crystal, space group, theory, V/N [A^3/atom]
SrPt2GaAl, "I-4m2, no. 119", MACE-MPA-0 (machine-learned potential), 20.4
Mg2CoSn, "P63/mmc, no. 194", DFT (PBEsol), 17.9